According to DFT-HSE06, the (11-20) surface of PtNiF2 in R-3m (4.2 Å film) has a near-Fermi-level density of states (DOS, window half-width ≈ 0.2 eV) of 0.118 states/eV per atom and a largest on-site spin moment of 1.780 μ_B.
According to MS-B86bl, a neutral Al-on-Ir antisite in IrCuAl2 in Cmme (32-atom cell, from the pure elements) (remark: doubtful: it includes the strain energy of another functional's geometry) has a formation enthalpy of 4.33 eV.
At the PBEsol+DMFT level, a Mn1 Pd1 S2(101̄0) slab in #166 (5.4 Å thin film) shows a largest local d moment surviving at long times in the paramagnet of 2.848 μ_B and a largest equal-time local magnetic moment of any d shell of 3.187 μ_B.
According to DFT-PBEsol, a V_In× center (site 3 of 6) in Al1 In6 P6 Sb1 in #160 (42-atom supercell) (remark: doubtful: it relaxed to a cell whose proportions differ from the given one's by over 8%) has a computed max. energy gap near E_F of 0.361 eV and a computed electronic gap between occupied and empty levels of 0.000 eV.
According to rev-vdW-DF2, an atomically thin sheet of Cl6 Mn1 Rh1 in #5 (1-layer-thick film) (remark: doubtful: the gap is so narrow that the bands may be inverted) has an orientationally averaged effective hole mass (harmonic average) of 4.053 m_0.
At the DFT (LDA) level, HfNbMn2 in Fm-3m shows a near-Fermi-level density of states (DOS, window half-width ≈ 0.2 eV) of 0.901 states/eV per atom, an average Fermi velocity of 3.571 10⁵ m/s and a largest on-site spin moment of 0.000 μ_B.
At the r2SCAN+SOC level, a N3 Rh1 Sr3(0001) slab in #176 (7.9 Å thin film) shows a work function φ of 2.87 eV.
At the DFT-HSE06 level, a V_Mo× center (site 1 of 5) in Mo5 N3 W1 in #156 (36-atom supercell) shows a near-Fermi-level density of states (DOS, window half-width ≈ 0.4 eV) of 0.415 states/eV per atom.
According to DFT-r2SCAN, an Al1 Ni4(001) slab in #74 (11.9 Å thin film) (remark: doubtful) has a work function φ of 4.25 eV.
According to DFT-PBEsol, an Al1 Ga1 In1 P3(110) slab in #36 (11.6 Å thin film) has an E_vac − E_VBM of 5.43 eV.
According to PET-OMat-S (machine-learned potential), Cu1 Fe4 Ni3 in #65 has a volume per atom of 11.3 Å³/atom.
According to PBEsol+DMFT, Mn4 Ti3 V1 in #123 has a largest local d moment surviving at long times in the paramagnet of 0.379 μ_B and a largest equal-time local magnetic moment of any d shell of 1.943 μ_B.
According to DFT-HSE06, Cu2InAlS2Se2 in C2 has a computed max. energy gap near E_F of 1.764 eV and a computed electronic gap between occupied and empty levels of 1.764 eV.
At the DFT-r2SCAN level, a Ni3 Pt1(100) slab in #139 (9.0 Å thin film) shows a surface energy of 2.39 J/m^2.
At the DFT-PBEsol level, the (111) surface of RhNi3 in Pm-3m (4.1 Å film) shows a nearest-neighbor distance averaged over all atoms of 2.456 angstrom, an extent of the slab's atomic coordinates along the surface normal of 2.026 angstrom and a smallest interatomic separation of 2.448 angstrom.
At the r2SCAN+rVV10 level, an atomically thin sheet of I6 Mn2 Pb1 in #12 (2 ML) shows an EA of 3.74 eV.
At the r2SCAN+D3(BJ)-ATM level, Pt1 S5 Se3 Sn3 in #6 shows a computed max. energy gap near E_F of 1.044 eV and a computed electronic gap between occupied and empty levels of 1.044 eV.
According to r2SCAN+SOC, Ag6 Al1 Au2 in #71 has a volume per atom of 17.0 Å³/atom.
At the DFT-PBEsol level, F6 La1 Na1 Rb2 in #87 (remark: without LO-TO splitting) shows a maximum zone-center phonon frequency (no LO-TO splitting) of 450 cm^-1.
According to PET-OMAD-S+D3(BJ) (machine-learned potential), K2 Sb1 Sc1 Te4 in #10 has a formation energy of -0.88 eV/atom.
At the DFT-HSE06 level, a Ti_Zr center in Hf1 Ir4 Zn2 Zr1 in #123 (1 in every 4 substituted) (remark: doubtful) shows a near-Fermi-level density of states (DOS, window half-width ≈ 0.4 eV) of 0.089 states/eV per atom.
At the PBEsol+SOC level, Ce2Pd2In in P4/mbm (remark: doubtful) shows a near-Fermi-level density of states (DOS, window half-width ≈ 0.2 eV) of 2.798 states/eV per atom and a largest on-site spin moment of 0.033 μ_B.
At the DFT-HSE06 level, a La1 Na1 Se2(112̄0) slab in #166 (13.0 Å thin film) shows a surface energy of 0.69 J/m^2.
At the DFT-HSE06 level, Pt1 Y5 Zn4 in #123 shows a computed band gap E_g of 0.00 eV.
According to BEEF-vdW, a Cu4 Mn1 S5(100) slab in #82 (4.0 Å thin film) has a near-Fermi-level density of states (DOS, window half-width ≈ 0.2 eV) of 0.420 states/eV per atom, a degree of spin polarisation around E_F of 15.52 % and a largest on-site spin moment of 1.856 μ_B.
At the DFT (LDA) level, an As1 Bi1 La1 Ni2(100) slab in #129 (8.8 Å thin film) (remark: doubtful: it includes the strain energy of another functional's geometry) shows a surface energy of 1.07 J/m^2.
At the DFT-HSE06 level, an atomically thin sheet of Cl1 I2 In1 Pb1 in #63 (1-layer-thick film) shows a computed band gap E_g of 2.87 eV.
At the DFT (LDA) level, a N_C× center in a sheet of CoC₄N₂H₄Cl₂ (26-atom supercell) (remark: doubtful: the moment doesn't fit the electron count, so bands are partly filled on this k-mesh) shows a total spin magnetic moment of the cell of 5.802 μ_B and a largest on-site spin moment of 2.436 μ_B.
According to DFT-PBEsol, La2 Pt5 Zn5 in #47 has a near-Fermi-level density of states (DOS, window half-width ≈ 0.4 eV) of 0.465 states/eV per atom.
According to MACE-MPA-0 (machine-learned potential), the (100) surface of MoPd2 in Cmcm (8.2 Å film) has a surface energy of 1.89 J/m^2.
At the r2SCAN+rVV10 level, Ag1 Ni3 Pt2 Rh3 in #8 (remark: doubtful: it includes the strain energy of another functional's geometry) shows a formation energy of 0.07 eV/atom.
At the DFT-r2SCAN level, Fe5 Hf1 in #216 shows a volume per atom of 13.3 Å³/atom.